DFT results

formula & symmetry & system & functional & work function [eV] \\
\hline
orthorhombic Zr$_3$P (zirconium phosphide) & Pnma & (201) slab & r²SCAN & 3.60 \\